Task: estimate the PBEsol result for the band of the C-H stretch of CH bonded to two C and Ru (5 modes per cell) at the reacting site before the step O-Ru(C5H5)* + H2O + H2O → O-Ru(OH)* + CpH + H2O (earlier: RuCp2 binds at O-H and loses Cp as CpH) on α-cristobalite SiO2(101) with 4.9 single silanols per nm² (1.6 nm² cell) (remark: such values missed their lab check in r2SCAN+rVV10).
Answer: mean harmonic wavenumber weighted by IR intensity 3128 cm⁻¹

Task: estimate the DD-r2SCAN result for the O-Pt pair (O(i)–Pt(Si)) in diamond cubic silicon in Fd-3m (net spin 1 μB at charge +1 and 0 μB at charge 0).
Answer: donor level (+/0) above E_v 0.11 eV and donor ionization energy (+/0) 1.04 eV

Q: What does r2SCAN give for an O atom (bonded to 3 In; to 4 In without the defect; 2.35 Å from the defect) at an O vacancy (charge +2; the missing O was bonded to 3 In and 1 Zn; nearest metals In at 2.3 Å, In at 2.5 Å, In at 2.6 Å, In at 2.8 Å and Zn at 2.9 Å) in amorphous indium-zinc oxide (2:1 In:Zn) (remark: not checked against measurements; a learned potential made the glass; includes a lasting rearrangement of the glass; without the cell's charged background, about 0.2 eV higher per unit of positive charge; with the core hole its sign may differ)?
A: The ΔE_B(O 1s, initial state) with respect to the pristine-film O average is 0.17 eV and the O 1s binding energy shift in the initial-state approximation, relative to the same atom without the defect is -0.36 eV.

Q: What does RPBE on r2SCAN geometries give for Si on W's site in W in Pm-3n (the lowest of the inequivalent sites) (remark: not checked against measurements)?
A: The solution energy of Si relative to bulk Si is 0.21 eV.

Task: estimate the ωB97M-V//r2SCAN+rVV10 result for the ligand transfer O* + GeF4 → O-GeF3* + F*, which hands F to a top Mo atom (originally bonded to 6 O) on bare (010) surface of α-MoO3 (1.29 nm² cell) (remark: not checked against measurements; the slab may be too thin).
Answer: E(TS) − E(adsorbed state) 0.92 eV, E_TS − E_separated reactants 0.55 eV, transition-state energy relative to the final state, E_TS − E_FS 0.13 eV and overall energy barrier (largest energy rise from any state to any later state) 0.92 eV

Task: estimate the r2SCAN with semicore states result for an O atom (bonded to 3 Ga at 1.83 to 1.94 Å) in amorphous gallium-zinc oxide (5:1 Ga:Zn) (defect-free, quenched sample 8) (remark: such values missed their lab check; a learned potential made the glass; the sign means little, as η is near 1).
Answer: ¹⁷O NMR quadrupolar coupling parameter C_Q -5.24 MHz

Task: estimate the RPBE//r2SCAN+rVV10 result for the reaction 1/2 F2(g) → F(surface) on initially clean Ru(10-10) after adsorption of 1.1 F atoms per nm² (0.92 nm² cell) (remark: r2SCAN+rVV10 missed its lab check; r2SCAN+rVV10's magnetism here may be an artefact).
Answer: mean differential reaction energy over the range from zero to this coverage -3.07 eV

Q: What does HSE06 give for La replacing Hf in HZO in Pc (net spin 2 μB at charge +1 and 1 μB at charge 0) (remark: the same atoms are lower as another defect; the host also self-traps holes; from an extrapolated curve; such barriers missed their lab check, and real ones can be far lower)?
A: The hole capture barrier E_b (classical, CCD, initial charge state q = 0) is 0.06 eV and the hole capture barrier from Marcus theory (initial charge state 0) is 0.08 eV.